Compound; Symmetry; Theory; K0 [GPa]
Ga₃In₃P₄As₂; Cm; PET-OMAD-S (machine-learned potential); 65